{"formula": "Cs2PdI4Br2", "sg": "I4/mmm", "xc": "r2SCAN", "cell volume per atom [Å3/atom]": 40}
{"formula": "YbZn2As2", "sg": "P-3m1", "xc": "r2SCAN", "cell volume per atom [Å3/atom]": 20}